Calculated properties

crystal & symmetry & case & method & remark & result \\
\hline
Cu11V6O26 & P-1 & - & r2SCAN & - & rms displacement u$_{rms}$ of Cu along [100] at T = 298 K 0.103 Å; rms vibrational amplitude of Cu in the b direction at 298 K 0.095 Å; √⟨u_c²⟩ of Cu at 298 K 0.071 Å; rms displacement u$_{rms}$ of V along [100] at T = 298 K 0.074 Å; rms vibrational amplitude of V in the b direction at 298 K 0.075 Å; √⟨u_c²⟩ of V at 298 K 0.066 Å \\
BeSiAsP & I212121 & at 600 K & r2SCAN & - & κ$_{L}$ 41 W m⁻¹ K⁻¹; lattice thermal conductivity κ$_{l}$ in the absence of isotopic disorder 42 W m⁻¹ K⁻¹; κ$_{L}$ at 100 nm grain size 15 W m⁻¹ K⁻¹; lattice thermal diffusivity 19 mm²/s; volumetric heat capacity at constant volume 2.18 MJ/(m³ K); heat-capacity-weighted anharmonic phonon linewidth as a percentage of frequency 0.76 \\
ordered GeSe$_{0.5}$S$_{0.5}$ & P2$_{1}$/m & Se 3d XPS peak, reference: 2H-NbSe2, in space group 194 & r2SCAN & - & core-level binding energy referenced to the VBM 53.78 eV; ΔBE 0.68 eV; initial-state CLS 0.42 eV; relaxation contribution to the binding energy shift 0.26 eV \\
Ba$_{3}$(BO$_{3}$)(PO$_{4}$) & P6$_{3}$mc & - & r2SCAN & has imaginary modes & softest phonon mode frequency (negative if unstable) -29 cm-1; phonon cutoff frequency 1256 cm-1; highest LO phonon frequency at Γ 1256 cm-1 \\
Zr3O & R-3c & - & r2SCAN & - & T$_{c}$ (μ* = 0.10) 0.00 K; T$_{c}$ (μ* = 0.16) 0.00 K \\
BaCaGe & Pnma & - & r2SCAN + spin-orbit coupling & The undoped crystal's own electrons and holes change the coefficient by 10 μV/K or more up to 10¹⁹ per cm³ at 600 K and up to 10²⁰ at 900 K, and the second set's often at heavier doping and lower temperature too. Those values, of which some even have their sign reversed, hang on the gap, and on giving electrons and holes the same relaxation time. r2SCAN usually makes a gap too narrow. HSE06 gives these bands a gap of 0.68 eV & carrier concentration n = p in the undoped material at room temperature 1.8e+15 cm⁻³; carrier concentration n = p in the undoped material at 600 K 6e+17 cm⁻³; carrier concentration n = p in the undoped material at 900 K 6.8e+18 cm⁻³ \\
BaSi$_{2}$P$_{2}$ & P4$_{2}$mc & p-type carriers & r2SCAN + spin-orbit coupling & The undoped crystal's own electrons and holes change the coefficient by 10 μV/K or more up to 10¹⁸ per cm³ at 900 K, and the second set's often at heavier doping and lower temperature too. Those values hang on the gap, and on giving electrons and holes the same relaxation time. r2SCAN usually makes a gap too narrow. HSE06 gives these bands a gap of 1.33 eV & peak thermoelectric power factor per relaxation time at room temperature 2.2 ×10¹⁰ W/(m K² s); peak thermoelectric power factor per relaxation time at 600 K 6.4 ×10¹⁰ W/(m K² s); peak thermoelectric power factor per relaxation time at 900 K 12 ×10¹⁰ W/(m K² s) \\
SrCaSn2O6 & Pmn21 & - & r2SCAN & - & strontium phonon band centre 147 cm-1; calcium phonon band centre 201 cm-1; tin phonon band centre 219 cm-1; oxygen phonon band centre 409 cm-1 \\